amorphous ternary oxide containing indium and gallium in a mole ratio of 1 to 5, O atom (bonded to 1 In and 2 Ga; 3.51 Å from the defect) at an O vacancy (charge +2; the missing O was bonded to 3 Ga; nearest metals Ga at 1.7 Å, Ga at 2.1 Å, Ga at 2.2 Å, Ga at 2.5 Å and Ga at 3.3 Å)
functional: DFT-r2SCAN
remark: not checked against measurements; a learned potential made the glass; without the cell's charged background, about 0.2 eV higher per unit of positive charge; with the core hole its sign may differ
initial-state O 1s core-level binding energy shift relative to the O average in the defect-free film: -0.44 eV
initial-state chemical shift of the O 1s XPS binding energy from the same atom's defect-free value: -0.09 eV

reaction Si2H6* → SiH3SiH2* + H* on Si-terminated IrSi(011) (axes b < a < c) precovered with 4.4 PF3 per nm², 1.57 nm² cell
functional: harmonic transition-state theory on r²SCAN+rVV10//rev-vdW-DF2
remark: the same calculation in rev-vdW-DF2 missed its lab check on clean surfaces' barriers; the saddle has no imaginary mode on a rigid slab
base-10 logarithm of the forward reaction rate constant in s⁻¹ at 200 °C: 10.4
base-10 logarithm of the forward reaction rate constant in s⁻¹ at 300 °C: 10.4
base-10 logarithm of the forward reaction rate constant in s⁻¹ at 400 °C: 10.4

F⁻ attack on a Si(OSiH3)F2-OSiH3 cluster representing SiO2 with Si–O bond rupture in aqueous medium, 4 further explicit waters, etchant at 1 mol/L, associative path
functional: r²SCAN-D4/SMD//B3LYP-D4
remark: this method missed its lab check
relative Gibbs energy of the pre-reactive complex (25 °C, separated reactants as zero): 12.4 kJ mol⁻¹
G(TS1) − G(separated reactants) for Si–F formation at 25 °C: 13.9 kJ mol⁻¹
ΔG for forming the first intermediate, an adduct, from the separate reactants at 25 °C: -14.4 kJ mol⁻¹
G(TS2) − ΣG(isolated reactants) for the Si–O bond-forming step at 25 °C: 8.8 kJ mol⁻¹
free energy of intermediate 2 (an adduct) with respect to the isolated reactants at 25 °C: -2.0 kJ mol⁻¹
free energy at 25 °C of the third activated complex (3 hydrogen transfers) with the separated reactants taken as zero: 21.3 kJ mol⁻¹

Ru on W's site in amorphous W39Si23N38, mean over sites
functional: PBEsol on r²SCAN geometries
remark: not checked against measurements; a learned potential made the glass; some hops differ from the host atom's; sites were chosen for an easy hop of the host's atom
dopant–vacancy pair binding energy, adjacent W vacancy, positive if attractive: 0.07 eV
activation energy of the vacancy hop relative to that of W itself (difference in barriers minus vacancy binding): -0.15 eV

reactant complex of the gas-phase oxidative addition IrCp + CH3OH → IrH(CH3O)Cp, triplet
functional: ωB97M-V//ωB97X-D3(BJ)
remark: not checked against measurements; strong spin-orbit coupling is left out
ΔH_298 with respect to the isolated reactants: -106.6 kJ mol⁻¹

CC(O)CC(CF2)O adsorbed on Al/Cu-terminated η2-CuAl(001) (axes b < c < a)
functional: rev-vdW-DF2
q_Bader(ads): -3.34 e
adsorption-induced work function change at a coverage of one adsorbate per 1.23 nm²: 0.75 eV
highest harmonic vibrational frequency of the adsorbate: 1535 cm^-1

SiH3Cl adsorbed on Si-terminated MnP-type RhSi(011) (axes b < a < c) precovered with 4.4 PF3 per nm², 1.58 nm² cell
functional: RPBE//rev-vdW-DF2
remark: the same calculation in rev-vdW-DF2 missed its lab check on clean surfaces; an adsorbed state may be short-lived
adsorption energy (negative values indicate binding): 0.30 eV

ordered inverse spinel Zn2SnO4 [P4122, no. 91], barium-for-zinc substitution (BaZn), on the 4c site with 4 O neighbours at a mean 1.99 Å
functional: DFT-r2SCAN
Bader charge on Ba for defect charge state q = 0: 1.56 e

bare Si(111), with adatoms and rest atoms (2×2), etch step SF4(g) → F (on 1 Si) + SF3 (on 1 Si) (SF4 breaking its S-F bond), 1.54 nm² cell
functional: RPBE//r²SCAN+rVV10
remark: not checked against measurements
energy barrier from the adsorbed state: 0.24 eV
transition-state energy relative to the separated reactants: 0.20 eV
E_a,rev: 3.27 eV

monoclinic Hf0.5Zr0.5O2, space group P21/c, anion-doped with nitrogen (3.12% of anion sites) and containing 1.56% compensating oxygen vacancies, clamped to the polar phase's (111) plane at -2% biaxial strain, in its own lowest orientation, one quasi-random Hf16Zr16O61N2 cell
functional: HSE06 on r²SCAN+rVV10 geometries
remark: not checked against measurements; the monoclinic phase is strongly distorted
highest occupied state relative to that of the polar Pca2_1 film (anion alignment): 0.10 eV
ΔE_C relative to the polar Pca21 film (aligned at the anions): 0.24 eV

single Ag adatom at an A step (with a square microfacet) of Ir(111)
functional: transition-state theory on RPBE with r²SCAN+rVV10's prefactor
remark: the same calculation in r2SCAN+rVV10 missed its lab check on barriers; only a scale, as the barrier is under 3 kT
terrace diffusion hop rate per path at 100 °C: 8.5e+10 s⁻¹
terrace diffusion hop rate per path at 250 °C: 1.9e+11 s⁻¹
terrace diffusion hop rate per path at 400 °C: 2.9e+11 s⁻¹

rutile SnO2 [P42/mnm, no. 136], indium-for-tin substitution paired with an indium-for-tin substitution (InSn–InSn), charge +1, spin 3/2, about C1 symmetry, nucleus: O with 2 Sn at 2.16 to 2.18 Å and 1 In at 2.30 Å, 3.37 Å from the atom with the most spin
functional: DFT-HSE06
remark: a lower, rearranged state exists; a state with opposed spins is lower; the ground state is unsure
isotropic ¹⁷O HFCC: -17.1 MHz
¹⁷O anisotropic HFCC A_aniso (A∥ = A_iso + 2A_aniso): -43.9 MHz
e²qQ/h for ¹⁷O: -13.7 MHz
quadrupolar asymmetry parameter η_Q: 0.25
local spin population from Voronoi analysis: 0.902 electrons
l = 0 projected spin population in the atom's PAW sphere: 0.013 electrons